r2SCAN meta-GGA run on Au3Sr(11-20) slab in R-3m, #166, 7.0 Å thin film finished: surface energy = 0.78 J/m²
DFT (PBEsol) run on ScYAsTe(11-20) slab in R3m, #160, 10.0 Å thin film finished: surface energy = 1.13 J/m²
DFT-LDA run on In4Ca9(101) slab in I4/m, #87, 4.9 Å thin film (remark: doubtful: it includes the strain energy of another functional's geometry) finished: surface energy = 0.66 J/m²
DFT (PBEsol) run on Ru5Mo2(11-20) slab in R-3m, #166, 6.7 Å thin film finished: surface energy = 3.02 J/m²
rev-vdW-DF2 run on Ti3Ir in Fm-3m, (110) surface, 8.8 Å film (remark: doubtful: it includes the strain energy of another functional's geometry) finished: surface energy = 2.25 J/m²
AM05 run on Ca6O5F(010) slab in C2/m, #12, 5.1 Å thin film (remark: doubtful: it includes the strain energy of another functional's geometry) finished: surface energy = 1.71 J/m²
SCAN run on IrSbTe(001) slab in P213, #198, 12.8 Å thin film (remark: doubtful: it includes the strain energy of another functional's geometry) finished: surface energy = 1.15 J/m²
DFT (PBEsol) run on low cristobalite (SiO2), (001) surface, 12.3 Å thin film finished: surface energy = 2.06 J/m²; vs experiment: SiO2 (amorphous): mean surface energy = 0.26 J/m² (296 K, total surface energy (enthalpy), heat of solution)
DFT-LDA run on Cu2SrSiS4(100) slab in I-42m, #121, 9.2 Å thin film (remark: doubtful: it includes the strain energy of another functional's geometry) finished: surface energy = 0.75 J/m²
rev-vdW-DF2 run on Pd2ScMg2(10-10) slab in P-3m1, #164, 11.7 Å thin film (remark: doubtful: it includes the strain energy of another functional's geometry) finished: surface energy = 1.32 J/m²
DFT (PBEsol) run on MoTa5(100) slab in C2/m, #12, 14.7 Å thin film finished: surface energy = 2.85 J/m²
HSEsol run on Ga5InMg6(010) slab in C2/m, #12, 6.4 Å thin film (remark: doubtful: it includes the strain energy of another functional's geometry) finished: surface energy = 0.82 J/m²
SOGGA run on Mn3Hf2Ge(10-10) slab in P63/mmc, #194, 12.8 Å thin film (remark: doubtful: it includes the strain energy of another functional's geometry) finished: surface energy = 2.89 J/m²
SevenNet-0 (machine-learned potential) run on MnFe3 in P63/mmc, (0001) surface, 9.7 Å film finished: surface energy = 1.45 J/m²
r2SCAN meta-GGA run on Mg6Ga2N in Fm-3m, (111) surface, 14.9 Å film finished: surface energy = 0.77 J/m²
r2SCAN meta-GGA run on InZnLaMg(110) slab in F-43m, #216, 5.1 Å thin film finished: surface energy = 0.84 J/m²
HSE06 hybrid DFT run on AlAgAu4Mg2(11-20) slab in R-3m, #166, 6.8 Å thin film (remark: doubtful: it includes the strain energy of another functional's geometry) finished: surface energy = 0.90 J/m²
MS2 run on ramsdellite-type TiO2(100) slab, 9.4 Å thin film (remark: doubtful: it includes the strain energy of another functional's geometry) finished: surface energy = 0.75 J/m²; vs experiment: TiO2 (rutile, P42/mnm): mean surface energy = 2.2 J/m² (calorimetry)
HSE03 run on NiV2Si2(001) slab in C2/m, #12, 22.8 Å thin film (remark: doubtful: it includes the strain energy of another functional's geometry) finished: surface energy = 2.68 J/m²
PET-OMat-S (machine-learned potential) run on InMnHf2(110) slab in P4/mmm, #123, 6.6 Å thin film finished: surface energy = 1.55 J/m²
DFT (PBEsol) run on Pt2ScSi(010) slab in Cmcm, #63, 14.6 Å thin film finished: surface energy = 2.01 J/m²
HSE06 hybrid DFT run on Ni4CaSb2(100) slab in P42/mnm, #136, 7.5 Å thin film (remark: doubtful: it includes the strain energy of another functional's geometry) finished: surface energy = 1.07 J/m²
DFT (PBEsol) run on α-Gd2S3(001) slab, 22.6 Å thin film finished: surface energy = 1.20 J/m²
HSEsol run on CaAu2Al in R-3m, (11-20) surface, 4.5 Å film (remark: doubtful: it includes the strain energy of another functional's geometry) finished: surface energy = 0.99 J/m²
DFT-LDA run on Al2NiSr(11-20) slab in R-3m, #166, 12.5 Å thin film (remark: doubtful: it includes the strain energy of another functional's geometry) finished: surface energy = 1.24 J/m²
r2SCAN+D3(BJ)-ATM run on Zn4Cu2Mg(0001) slab in R-3m, #166, 12.4 Å thin film finished: surface energy = 1.39 J/m²
HSE06 hybrid DFT run on Zr2NbSi2 in P4/mbm, (100) surface, 10.3 Å film (remark: doubtful: it includes the strain energy of another functional's geometry) finished: surface energy = 2.75 J/m²
DFT (PBEsol) run on Pd2NiTe6 in P-31m, (10-10) surface, 11.9 Å film finished: surface energy = 0.70 J/m²
r2SCAN meta-GGA run on CaRu2Ga3 in Cmcm, (110) surface, 18.1 Å film finished: surface energy = 1.43 J/m²
HSEsol run on InCo2Hf2(100) slab in P4/mbm, #127, 3.5 Å thin film (remark: doubtful: it includes the strain energy of another functional's geometry) finished: surface energy = 2.07 J/m²
HSE06 hybrid DFT run on Ag5F4Br in I4/m, (100) surface, 3.9 Å film finished: surface energy = 0.26 J/m²
DFT (PBEsol) run on HfN(10-10) slab in P63/mmc, #194, 10.8 Å thin film finished: surface energy = 2.41 J/m²